First-principles data

| Compound | Space group | System | Theory | Remark | Result | expt. |
|---|---|---|---|---|---|---|
| hexagonal Ti₄InC₂P(112̄0) surface | P6̄m2 | 6.2 Å film | r²SCAN+SOC | - | WF 3.75 eV | - |
| Nb3VB4 | Pc | - | HSE06 hybrid DFT | - | mean atomic volume 10.7 Å^3/atom | - |
| ScMnSi | - | (100) surface slab, about 8 Å thick (on the ordered crystal's own axes), with V for the outermost Mn | r2SCAN meta-GGA | - | net spin moment 0.87 Bohr magnetons per atom | - |
| cubic TiNb₂Mo(110) surface | F4̄3m | 4.5 Å film | mBEEF | - | density of states within about 0.2 eV of the Fermi energy 1.433 states/eV per atom | - |
| tetragonal HfTiPd₂Ge₄ | P4mm | - | r²SCAN+SOC | - | mean atomic volume 16.4 Å^3/atom | - |
| tetragonal Ti₂Nb₂Mo₂CoCu | P4̄m2 | - | optB88-vdW | doubtful: it includes the strain energy of another functional's geometry | excess enthalpy over a mechanical mixture of F4̄3m TiNbMoCo and F4̄3m TiNbMoCu 12.51 meV atom⁻¹ | - |
| monoclinic Co₂TeO₃Cl₂ | P2₁/m | - | PBEsol+DMFT | - | maximum PM-phase persistent d-shell moment 2.861 μB; largest equal-time local magnetic moment of any d shell 2.888 μB | - |
| tetragonal TbNi₂P₂(100) surface | I4/mmm | 5.7 Å film | DFT (PBEsol) | - | net spin moment 1.20 Bohr magnetons per atom | - |
| tetragonal Mg₅Cu₄Zn | P4/mmm | - | DFT (PBEsol) | - | mean atomic volume 15.5 Å^3/atom | - |
| tetragonal VSiSb(100) surface | P4/nmm | 3.5 Å film | r²SCAN+SOC | - | maximum site-projected spin moment 1.974 μB; largest magnitude of the atomic orbital moment μ_L 0.017 μB | - |
| monoclinic Sc₂V₃O₈(100) surface | C2/m | 9.9 Å film | r2SCAN meta-GGA | - | mean nearest-neighbour distance 1.936 Å; height difference between the highest and lowest nuclei in the film 8.589 Å; shortest interatomic contact 1.885 Å | - |
| rhombohedral Ba₂AuO₂Cl | R3̄m | - | B1WC | - | calculated maximum gap around the Fermi energy 3.554 eV; calculated occupied-unoccupied gap 3.554 eV | - |
| monoclinic Ca₄IrCu | C2/c | neutral Cu-site vacancy, 24-atom cell | HSE06 hybrid DFT | - | density of states within about 0.4 eV of the Fermi energy 0.473 states/eV per atom | - |
| tetragonal RhPtCu₄(101) surface | P4/mmm | 10.5 Å film | WC | - | density of states within about 0.2 eV of the Fermi energy 0.799 states/eV per atom | - |
| monoclinic HfTaSe₂Te₂ | P2/m | Bi-for-Hf substitution, 1 in 4 | r²SCAN+D3(BJ) | - | a 6.614 Å; lattice parameter b 3.768 Å; c-axis length 6.538 Å; ⟨d⟩ from the doped site to its 6 NNs 2.911 Å; atomic volume change ΔΩ/Ω_0 3.480 % | - |
| tetragonal Mg₁₂Sc | I4/mmm | - | SevenNet-0 (machine-learned potential) | - | incompressibility 39 GPa | - |
| monoclinic Mg₂YSi₂ | P2/m | Sb-for-Si substitution, 1 in 12 | mBEEF | doubtful: it includes the strain energy of another functional's geometry | substitutional energy 0.35 eV | - |
| Ruddlesden-Popper Ba2ZrO4 | I4/mmm | Co substituting for Zr, 1 in 5 | r²SCAN+rVV10 | - | calculated maximum gap around the Fermi energy 1.418 eV; calculated occupied-unoccupied gap 0.394 eV | - |
| tetragonal In₂GaTe₂Se | I4mm | neutral Se antisite on the Te site (next to 1 Ga and 5 In), 30-atom cell, from the pure elements | r²SCAN+D3(BJ) | doubtful: it includes the strain energy of another functional's geometry | ΔE_f -0.33 eV | - |
| triclinic Be₂Sn₂P₂BiSb | P1 | - | MACE-MPA-0 (machine-learned potential) | - | excess enthalpy over a mechanical mixture of Cc BeSnPBi and Cc BeSnPSb 2.331 meV atom⁻¹ | - |
| orthorhombic Ta₅Si₃ (pentatantalum trisilicide) | Fmmm | Pb-for-Ta substitution (11-fold site), 1 in 20 | rVV10 | doubtful: it includes the strain energy of another functional's geometry | substitutional energy 4.59 eV | - |
| orthorhombic Cu₂SnTe₃ | Imm2 | Pb-for-Cu substitution, 1 in 10 | DFT-LDA | - | density of states within about 0.4 eV of the Fermi energy 0.304 states/eV per atom | - |
| trigonal ZnRe₂O₈ (zinc perrhenate) | P3̄m1 | - | r²SCAN+D3(BJ) | doubtful | direction-averaged hole mass m_h (harmonic mean) 2.406 m₀ | - |
| 21R-carborundum | R3m | Pd-for-Si substitution (site 7 of 7), 14.3% Pd | vdW-DF | - | calculated occupied-unoccupied gap 0.000 eV | - |
| tetragonal Y₂Ni₂Sn(100) surface | P4/mbm | 10.9 Å film | DFT (PBEsol) | - | surface energy per unit area 1.46 J m⁻² | - |
| 12H polytype of cadmium diiodide | P3̄m1 | nanosheet, 1 layer | HSEsol | - | E_vac − E_CBM 3.65 eV | - |
| orthorhombic Zn₃In(001) surface | Cmcm | 8.4 Å film | v2-sregTM | - | WF 4.41 eV | - |
| Sc2Sb2Se3Te3 | Cm | sheet, 2 layers | HSEsol+SOC | doubtful: the gap is so narrow that the bands may be crossed or inverted | calculated smallest valence-to-conduction band gap at the same k-point 0.052 eV | - |
| tetragonal Ti₃Al (trititanium aluminide) | I4/mmm | Pb-for-Al substitution, 1 in 9 | TM | - | density of states within about 0.4 eV of the Fermi energy 1.084 states/eV per atom | - |
| monoclinic Ba₃Cu₄Sb₄ | C2/m | - | DFT (PBEsol) | without LO-TO splitting | highest Γ-point phonon frequency 207 cm^-1 | - |
| laurionite-type BaHOCl(010) surface | - | 11.9 Å film | r2SCAN meta-GGA | - | height difference between the highest and lowest nuclei in the film 10.80 Å; shortest interatomic contact 0.969 Å | - |
| FeAsSe | P21/c | (010) surface, 14.5 Å film | DFT-LDA | - | calculated electronic band gap 0.00 eV | bulk FeAsSe (arsenopyrite type, P21/c): band gap 0.6 eV (ceramic, thermal gap, from resistivity at 600-900 K, resistivity vs temperature) |